* CaF2 (calcium fluoride) (#225), interstitial ruthenium: r2SCAN Bader charge of the Ru atom in charge state -3 -1.53 e, Bader charge of the Ru atom in charge state -4 -2.11 e
* Cl/Pt(111) with 15.0 Cl atoms nm⁻² adsorbed on the originally clean surface, removal of one surface atom as PtCl4(g), 0.80 nm² cell: r²SCAN+rVV10 (remark: not checked against measurements; a rebuilt layer, which a real surface needn't reach; an upper bound) removal energy of the most easily removed site found, with surface species providing any ligands 2.08 eV